Simulation summary

compound  symmetry  system  functional  result
HfCo4Zn8  I4/mmm  -  r2SCAN with spin–orbit coupling  magnetic anisotropy constant 0.50 MJ/m³; magnetic anisotropy energy 0.14 meV per magnetic atom; magnetic anisotropy field 3.3 T; magnetic hardness parameter 2.06; bound on the energy product 29 kJ/m³
Ni3Pd2AuSe8  R3m  197Au Mössbauer spectrum  r2SCAN  quadrupole splitting (Au) -0.92 mm/s; field gradient Vzz (Au) -8.63 ×10²¹ V/m²; field gradient's asymmetry (Au) 0.00
Hf2Mn2Si2C  C2/m  -  r2SCAN with spin–orbit coupling  magnetic anisotropy constant 1.39 MJ/m³; magnetic anisotropy energy 0.42 meV per magnetic atom
La6OsCl11  C2/m  -  r2SCAN+rVV10  volume 28 Å³/atom
Cs5PbS4  Pmmn  -  r2SCAN+rVV10  electrons per atom (filled shells, Cs 5p) 6.0; band centre from the valence band top (filled shells, Cs 5p) -9.21 eV; electrons per atom (filled shells, Pb 6s) 1.7; band centre from the valence band top (filled shells, Pb 6s) -7.87 eV; electrons per atom (filled shells, Pb 6p) 1.8; electrons per atom (filled shells, S 3p) 5.1
NiRhPd14  Amm2  -  r2SCAN with spin–orbit coupling  orbital moments (spins along b, Rh) 0.107 μB; orbital moments (spins along c, Rh) 0.105 μB
AgZr(BO3)2  C2/c  -  r2SCAN shifted to the HSE06 gap  direct absorption at 589 nm 15 per μm
Ta3IrN  Cmcm  193Ir Mössbauer resonance  r2SCAN  quadrupole splitting (Ir) 5.17 mm/s; field gradient Vzz (Ir) 32.6 ×10²¹ V/m²; field gradient's asymmetry (Ir) 0.42